Simulation summary

Calculations on Co [P6_3/mmc, #194] (in uniaxial strain normal to (11-20), lateral lattice held) with PBEsol (remark: past the first instability in PBEsol) yield a total magnetization per 2-atom cell under 12% tensile strain of 3.34 μB, a total magnetization per 2-atom cell under 15% tensile strain of 3.41 μB, a total magnetization per 2-atom cell under 18% tensile strain of 3.47 μB, a total magnetization per 2-atom cell under 21% tensile strain of 3.53 μB, a total magnetization per 2-atom cell under 24% tensile strain of 3.58 μB and a total magnetization per 2-atom cell under 27% tensile strain of 3.62 μB.